Within optB88-vdW//r2SCAN+rVV10, MoF6 adsorbed on a full inhibitor layer of ethanol (bound by EtOH → C2H5O* + ½ H2; 6.7 per nm²) on bare TiN(100) (1.78 nm² cell) (remark: not checked against measurements; it binds more strongly between the inhibitors; its electronic state is in doubt; the adsorbed precursor is ionized, so this holds only at about one per cell) is found to have an E_ads of the molecule (negative = bound) of -1.52 eV. An O atom (bonded to 2 In and 1 Zn; 2.42 Å from the defect) at an O vacancy (charge +2; the missing O was bonded to 3 In; nearest metals In at 2.3 Å, In at 2.5 Å, In at 2.7 Å, In at 3.2 Å and Ga at 3.5 Å) in amorphous InGaZnO4 cooled from the melt at 270 K/ps was studied in DFT-r2SCAN (remark: such values missed their lab check; a learned potential made the glass), where its C_Q(¹⁷O) equals 6.45 MHz and its quadrupolar asymmetry parameter ηQ equals 0.78.